First-principles data

α-alumina, C interstitial, charge +4, atom: Al with 5 O at 1.70 to 2.01 Å and 1 C at 2.18 Å, 2.2 Å from the defect
functional: PBEsol ΔSCF on r2SCAN geometries
remark: such values missed their lab check, which had only other elements; metastable, as the same atoms form a lower defect
Al 2p binding energy shift with respect to the pristine bulk: 2.20 eV